formula	space group	system	theory	remark	result	experiment
K<sub>2</sub>MgCoF<sub>6</sub>	P4/mmm, #123	-	PBE+U	-	unit cell dimension a 4.052 Å; unit-cell parameter c 8.271 Å	-
Co3Ni4Cu3	P3m1	-2% biaxial strain in the (0001) plane	GGA-PBEsol	-	unit cell dimension a 2.418 Å; unit-cell parameter c 20.48 Å; density 9.646 g/cm3; average nearest-neighbor distance 2.414 Å; d<sub>min</sub>(Co–first shell) 2.398 Å; longest Co–X distance (X = first-shell neighbor) 2.533 Å	-
GaB<sub>3</sub>N<sub>3</sub>P	Pmm2, #25	-	rev-vdW-DF2	-	average volume per atom 12 Å3/atom	-
InGa<sub>3</sub>N<sub>3</sub>As	Amm2, #38	-	GGA-PBE	-	average volume per atom 15 Å3/atom	-
TiTe<sub>2</sub>	-	nanosheet	HSE06	doubtful: this k-mesh is coarse for a metal	WF 4.8 eV	-
antiperovskite Mn3GaC	Pm-3m	spins alternating (111) planes	BLYP	-	density of states within about 0.4 eV of the Fermi energy 0.854 states/eV per atom; maximum atom-resolved spin moment 1.503 Bohr magnetons	Mn3GaC (cubic, Pm-3m): ordered moment 1.8 μB (for Mn, 4.2 K)
MgTe	P63mc	-	PET-MAD-S 1.6 (machine-learned potential)	without LO-TO splitting	ω<sub>max</sub>(Γ) 292 1/cm	-
LiCuCl2	R-3m	-	r²SCAN	-	ΔH<sub>f</sub> -1.2 eV/atom	-
CuZnO<sub>2</sub>	P3m1, #156	-	SevenNet-l3i5 (machine-learned potential)	-	frequency of the lowest Γ-point optical mode (negative values denote imaginary frequencies) 64.67 1/cm	-
MnFeGaAs	P2<sub>1</sub>, #4	-	r²SCAN	-	magnetization M 1.0 μB per atom	-
Mo2 Re1 S8 Ta1	Pmm2	ε_biax = -1% in the (010) plane	HSE06@PBE	-	theoretical smallest direct gap 1.850 eV	-
C	Fd-3m	-	GFN1-xTB (tight binding)	-	isotropic aggregate V<sub>P</sub> 18.36 km/s; v<sub>t</sub> (polycrystal) 11.91 km/s; θ<sub>D</sub>^el 2195 K	longitudinal speed of sound 17.5 km/s (diamond), transverse speed of sound 12.8 km/s (diamond), Debye temperature 1860 K (diamond, 3-layer polytype, calorimetric, fitted where Cm = half of 3R)